* spinel Co2O4Ti [#227]: r2SCAN+U E(lowest non-FM order) − E(FM) 2 meV per magnetic atom
* monoclinic CrHO4V [#6]: r2SCAN+U+rVV10 E(lowest non-FM order) − E(FM) 23 meV per magnetic atom
* rhombohedral Ca3Gd2N10Nb5 [#166]: r²SCAN (remark: the magnetic order is undecided) E(lowest non-FM order) − E(FM) 0.0 meV per magnetic atom
* monoclinic CoMgO2 [#15]: r2SCAN+U E(lowest non-FM order) − E(FM) -33 meV per magnetic atom